Computed values

GGA-PBEsol run on Ca2 Cu1 Ni1 (Amm2, orthorhombic) finished: volume = 21.7 Å³/atom
r²SCAN run on Pt2Ga2Al (P-3m1) finished: resistivity times mean free path, ρλ (along c) = 23.23 10⁻¹⁶ Ω m²